[r2SCAN+D3(BJ)] S2Sb4SeTe3 in Cm: average electron effective mass = 0.54 m0
[PBEsol] Ca2MgPt4Sn3 in P-4m2, Sn_i×, 30-atom supercell, referenced to the pure elements: defect formation energy = 1.6 eV